Simulation summary

r²SCAN+rVV10+SOC run on CaY3Pt8 in P3m1, #156, Va(Y) (q = 0) center (next to 12 Pt and 4 Y), 36-atom supercell finished: density of states within about 0.4 eV of the Fermi level = 0.592 states/eV per atom
optPBE-vdW run on IrSn in P-3m1, As substituting for Sn, 1 in 18 finished: density of states within about 0.4 eV of the Fermi level = 0.407 states/eV per atom
rMS-RPBEl run on Ba3Ta4O12 in Im-3m, #229 finished: density of states within about 0.4 eV of the Fermi level = 0.175 states/eV per atom
vdW-DF run on Ti2TaGe2 in P4/mbm, neutral Ta vacancy, 30-atom cell finished: density of states within about 0.4 eV of the Fermi level = 0.612 states/eV per atom
hybrid DFT (HSE06) run on IrMoO5 in Amm2, Al substituting for Ir, 1 in 4 (remark: doubtful) finished: density of states within about 0.4 eV of the Fermi level = 0.140 states/eV per atom
DFT (r2SCAN) run on Ca2Au3Ga4Al in C222, #21, Ge(Ga) center (site 2 of 3), 1-in-12 replacement finished: density of states within about 0.4 eV of the Fermi level = 0.374 states/eV per atom
rVV10 run on NbWSe4 in Pmma, #51 finished: density of states within about 0.4 eV of the Fermi level = 0.524 states/eV per atom, shear modulus (Hill average) = 26.98 GPa, Young's modulus (Hill average) = 68.47 GPa, highest zone-centre vibration of the computed cell = 294.1 cm⁻¹, Poisson's ratio (Hill average) = 0.269
r²SCAN+D3(BJ) run on Nb2W2S5Se3 in Pm, Cl substituting for S (site 2 of 5), 1 in 10 finished: density of states within about 0.4 eV of the Fermi level = 0.398 states/eV per atom
DFT (LDA) run on CaScZn4 in F-43m, Al substituting for Zn, 1 in 16 finished: density of states within about 0.4 eV of the Fermi level = 0.593 states/eV per atom
hybrid DFT (HSE06) run on Sr5BiAs2 in Fmmm, #69, Ni(As) center, 1-in-8 replacement finished: density of states within about 0.4 eV of the Fermi level = 0.107 states/eV per atom, spin polarisation near the Fermi level = 24.63 %, net spin moment of the cell = 0.997 μB, largest spin moment on one atom = 0.207 μB
rev-vdW-DF2 run on HfTi4Se5Te5 in P3m1, neutral Se vacancy (site 1 of 5), 45-atom cell finished: density of states within about 0.4 eV of the Fermi level = 0.552 states/eV per atom
MS-PBEl run on MgTa2Pd9 in P4/mmm, neutral N interstitial, 24-atom cell finished: density of states within about 0.4 eV of the Fermi level = 0.307 states/eV per atom